MgZn5S2Se2Te2 (C2)
functional: optB88-vdW
remark: doubtful: it includes the strain energy of another functional's geometry
energy of mixing from Mg3SSeTe and Zn3SSeTe in the Imm2 structure: -9.633 meV/atom

monoclinic Mg2ZnSSeTe (C2)
functional: optB88-vdW
remark: doubtful: it includes the strain energy of another functional's geometry
energy of mixing from Mg3SSeTe and Zn3SSeTe in the Imm2 structure: -4.960 meV/atom